Computed values

monoclinic ZrO₂ [P2₁/c], native Zr interstitial, total spin moment of 0 μB in the 0 charge state and 1 μB in the -1 charge state, with a metastable structure in the 0 charge state by r2SCAN meta-GGA (remark: such energies were too low in their lab check) => vertical photoionisation energy for electron release from charge state -1 0.69 eV
zinc-blende CdTe, Cr replacing Cd, spin-polarized, total moment 3 μB at charge state +1 and 4 μB at charge state 0 by DD-r2SCAN + one-dimensional multiphonon theory with HSE06 coupling (remark: from an extrapolated curve; near or past the s-wave limit, so it only shows fast capture; such values missed their lab check badly, and real capture can be far faster) => hole capture cross section by direct multiphonon emission at 300 K for the defect in charge state 0 6.8e-14 cm²
Ru2Al3 [I4/mmm], free-standing 2.86 nm thick (001) film, 20 atomic layers, both faces Al-terminated and cut 1.26 Å above the next Ru layer by r2SCAN meta-GGA => g(EF), electronic density of states per atom at the Fermi level 0.214 states/(eV atom)
MoC [P-6m2], Na replacing Mo, rich limits from the elemental reference phases or the onset of spontaneous vacancy formation, neglecting secondary compound phases by RPBE on r2SCAN geometries (remark: not checked against measurements) => Na impurity formation energy in the Mo-rich limit, referenced to bulk Na 5.78 eV, Na impurity formation energy in the C-rich limit, referenced to bulk Na 5.41 eV
amorphous indium-zinc oxide (2:1 In:Zn), O atom (bonded to 3 In and 1 Zn; 3.71 Å from the defect) at an O vacancy holding one H (charge -1; as H on metal; the missing O was bonded to 2 In and 2 Zn; nearest metals Zn at 1.8 Å, In at 1.8 Å, Zn at 2.3 Å, In at 2.3 Å and Zn at 3.3 Å) by r2SCAN meta-GGA (remark: such values missed their lab check; a learned potential made the glass; the structure isn't a minimum in HSE06; it may ionize in a larger cell; metals trap two of the electrons, and in HSE06 such forms are almost never as stable as charge +1) => NQCC C_Q for ¹⁷O 2.81 MHz, η (EFG) 0.50
the gas-phase protolysis IrF6 + H2O2 → Ir(OOH)F5 + HF by ωB97X-D3(BJ) (remark: spin-contaminated) => molar reaction entropy ΔrS at T = 298 K and p = 1 bar -8.3 J/(mol K), zero-point energy correction to the reaction enthalpy -7.6 kJ/mol
MgO [Fm-3m], B–Ti complex (B_{Mg}–Ti_{Mg}), minimum-energy configuration at every charge state by DD-r2SCAN (remark: the supercell may bias an open shell's anisotropy; not checked against measurements) => biaxial strain coefficient of the defect formation energy ((001) plane, tensile positive), lowest value over all orientations, charge state +2, Fermi energy at the valence-band edge -108 meV/%, (dE_f/dε_∥)_max over orientations, (001) biaxial strain, tension positive, q = +2, EF = E_VBM -62 meV/%, strain sensitivity of the defect formation energy under [110] uniaxial tensile stress, signed minimum over orientations (q = +2, Fermi level at VBM) -74 meV/%, upper limit over orientations of the formation energy vs. tensile strain slope, uniaxial stress along [110], charge +2, Fermi energy at the valence band edge -8 meV/%
amorphous gallium-zinc oxide (1:2 Ga:Zn), O atom (neighbours Zn at 1.89 Å (which has 4 O), Zn at 1.93 Å (4 O), Zn at 1.98 Å (4 O), Zn at 2.07 Å (4 O); 3.54 Å from the defect) at an O vacancy holding two H (charge 0; as two H on metals; the missing O was bonded to 1 Ga and 3 Zn; nearest metals Ga at 1.8 Å, Zn at 2.1 Å, Zn at 2.2 Å, Zn at 3.1 Å and Zn at 3.2 Å) by r2SCAN meta-GGA (remark: not checked against measurements; a learned potential made the glass; includes a lasting rearrangement of the glass; with the core hole its sign may differ) => initial-state ΔBE(O 1s) vs. the O mean in the defect-free film 0.01 eV, O 1s binding energy shift without final-state effects, relative to the same atom in the absence of the defect 0.88 eV
a-InGaZnO (In:Ga:Zn = 2:1:1), O atom (bonded to 2 In and 1 Ga; 2.74 Å from the defect) at an O vacancy with one H 3.1 Å away (charge -1; as H on metal; the missing O was bonded to 1 Ga and 2 Zn; the metals nearest to the vacant site are Zn at 1.6 Å, Ga at 1.6 Å, Zn at 2.2 Å, Zn at 2.6 Å and In at 3.3 Å) by LAK on r2SCAN geometries (remark: such values missed their lab check; a learned potential made the glass; the structure isn't a minimum in HSE06; it may ionize in a larger cell; metals trap two of the electrons, and in HSE06 such forms are almost never as stable as charge +1) => NQCC C_Q for ¹⁷O 5.76 MHz
amorphous In-Ga-Zn oxide (In:Ga:Zn = 2:3:1), Zn atom (neighbours O at 1.91, 1.95, 2.10, 2.11 and 2.45 Å; nearest metal Ga at 2.93 Å; 3.05 Å from the defect) at interstitial H (charge +1; as a hydroxyl; nearest metals Ga at 2.5 Å, In at 2.7 Å, In at 2.9 Å, Zn at 3.1 Å and Ga at 3.1 Å) by r2SCAN ΔSCF (remark: not checked against measurements; a learned potential made the glass; without the cell's charged background, about 0.2 eV higher per unit of positive charge) => Zn 2p BE shift vs. mean Zn BE of the defect-free film -0.12 eV
the aqueous cleavage of the Sn-O bond of Sn(CH3)(OH)2-OSn(OH)2CH3 (a cluster model of a tin-oxo resist) by HF2⁻ with NH4⁺, 3 further explicit waters, etchant at 1 mol/L, its parts already together, a path on which the metal first binds the new group by LC-ωPBE-D3(BJ)/SMD//B3LYP-D4 (remark: this method missed its lab check; the change with temperature is unreliable; the metal has fewer neighbors than in many solids, so may react far more easily than its film; the metal may hold too few waters; ωB97M-V's barriers on metals are below measured ones; forms with a further bridge, which can be much lower, were left out) => log₁₀(k_TST/s⁻¹) per bond (80 °C, [preassociated etchant] = 1 M) 7.8
OH-terminated m-HfO₂(001) (7.6 bridging OH nm⁻²), surface O atom (bonded to H and 2 Hf, and to Si of the adsorbate; 0.2 Å above the adsorbate-free surface's top heavy atom) beside the adsorbed product of the step O-H* + Si2Cl6 → O-Si(SiCl3)Cl2* + HCl (SiCl3 = trichlorosilyl), 0.95 nm⁻² coverage by r2SCAN+rVV10 (remark: the product may have lower forms) => O-H bond distance 0.97 Å, shortest O-Hf bond distance 2.25 Å, largest bond length d(O–Hf) 2.35 Å, substrate–adsorbate bond distance d(O–Si) 1.85 Å